Calculated properties

Within DFT (r2SCAN), TaIrPtNi (I-4m2) is found to have an intrinsic resistivity at 300 K of 16 μΩ cm. monoclinic Zr5Nb (C2/m) was studied in MACE-MPA-0 (machine-learned potential), where its mean atomic volume equals 22 Å³/atom. VW3CN3 (Pmm2) was studied in hybrid DFT (HSE06), where its mean atomic volume equals 10 Å³/atom. tetragonal ordered Mg0.8Zn0.2Se (I4/m) was studied in DFT (r2SCAN), where its mean atomic volume equals 20 Å³/atom. Within hybrid DFT (HSE06), tetragonal Mg3BN3 (P4/mmm) is found to have a theoretical E_gap of 1.4 eV. Within PBEsol+DMFT, tetragonal Cr2RuIr5 (I4/mmm) is found to have a max. long-lived d moment (PM state) of 0.999 Bohr magnetons, a maximum short-time (τ = 0) d-shell moment of 2.270 Bohr magnetons and a quasi-particle mass in units of the bare band mass of 1.689. Ba2CaSb2 (P-3m1) was studied in vdW-DF-cx, where its elastic Debye temperature θD equals 124.7 K. orthorhombic Sc2SnN (Immm) was studied in hybrid DFT (HSE06), where its electronic density of states near the Fermi level (within about 0.2 eV) equals 0.716 states/eV per atom and its mean Fermi velocity ⟨vF⟩ equals 3.526 10⁵ m/s.